Heusler Ru₂CrGe, double counting: fixed, kelvin: 600, wavelength: 633 | r2SCAN+DMFT at 600 K with a fixed double counting | band gap in the paramagnetic state (DMFT optics) 0.0 eV | R(633 nm) from DMFT 62 %
Ti₂VO₄ in #43, double counting: following, kelvin: 600, wavelength: 365 | r2SCAN+DMFT at 600 K with a U on the anions (remark: as a metal, which may be false) | band gap in the paramagnetic state (DMFT optics) 0.0 eV | R(365 nm) from DMFT 6 % | fraction of incident solar energy absorbed by the flat metal surface in DMFT 63 % | visible light transmittance of a 10 nm metal film (DMFT) 77 %
HfTi₂N₂ in #166, double counting: following, bands: r2scan, kelvin: 600, wavelength: 633 | r2SCAN+DMFT at 600 K with no U on the anions | band gap in the paramagnetic state (DMFT optics) 0.0 eV | R(633 nm) from DMFT 53 % | DMFT absorption coefficient at 633 nm 60.6 per μm | ratio of DMFT to DFT optical spectral weight up to 0.5 eV 98 % | fraction of incident solar energy absorbed by the flat metal surface in DMFT 43 % | visible light transmittance of a 10 nm film (DMFT) 28.3 %
Y3Co4 in C2/m, double counting: fixed, bands: r2scan, kelvin: 600, wavelength: 5000 | r2SCAN+DMFT at 600 K with a fixed double counting | band gap in the paramagnetic state (DMFT optics) 0.0 eV | R(5000 nm) from DMFT 79 % | DMFT absorption coefficient at 5000 nm 21.9 per μm | ratio of DMFT to DFT optical spectral weight up to 0.5 eV 103 % | flat-surface solar absorptivity calculated by DMFT 40.3 % | visible light transmittance of a 10 nm metal film (DMFT) 22 %
HfTi₂N₃ in #164, double counting: following, bands: r2scan, kelvin: 600, wavelength: 5000 | r2SCAN+DMFT at 600 K with no U on the anions | band gap in the paramagnetic state (DMFT optics) 0.0 eV | R(5000 nm) from DMFT 96 % | DMFT absorption coefficient at 5000 nm 67.2 per μm | ratio of DMFT to DFT optical spectral weight up to 0.5 eV 99 % | flat-surface solar absorptivity calculated by DMFT 24.2 % | visible light transmittance of a 10 nm metal film (DMFT) 67 %
CuNi₃O₆ in #2, double counting: following, bands: r2scan, kelvin: 600, wavelength: 5000 | r2SCAN+DMFT at 600 K with no U on the anions | band gap in the paramagnetic state (DMFT optics) 0.0 eV | R(5000 nm) from DMFT 58 % | DMFT absorption coefficient at 5000 nm 8.5 per μm | ratio of DMFT to DFT optical spectral weight up to 0.5 eV 39 % | flat-surface solar absorptivity calculated by DMFT 61.7 % | visible light transmittance of a 10 nm metal film (DMFT) 37 %
Ba₂VO₄ in #14, u: 8.0, double counting: following, bands: r2scan, kelvin: 600, wavelength: 633 | r2SCAN+DMFT at 600 K with U = 8 eV and no U on the anions (remark: as a metal, which may be false) | band gap in the paramagnetic state (DMFT optics) 0.0 eV | R(633 nm) from DMFT 12 % | DMFT absorption coefficient at 633 nm 3.7 per μm | ratio of DMFT to DFT optical spectral weight up to 0.5 eV 6 % | fraction of incident solar energy absorbed by the flat metal surface in DMFT 87 % | visible light transmittance of a 10 nm metal film (DMFT) 91 %
hexagonal Mn₃Ge in #194, j: 1.0, double counting: fixed, bands: r2scan, kelvin: 600, wavelength: 5000 | r2SCAN+DMFT at 600 K with J = 1 eV and a fixed double counting | band gap in the paramagnetic state (DMFT optics) 0.0 eV | R(5000 nm) from DMFT 80 % | DMFT absorption coefficient at 5000 nm 21.9 per μm | ratio of DMFT to DFT optical spectral weight up to 0.5 eV 47 % | fraction of incident solar energy absorbed by the flat metal surface in DMFT 44 % | visible light transmittance of a 10 nm metal film (DMFT) 23 % [observed: Mn3Ge (phase not stated): band gap 0 eV (a metal, no gap)]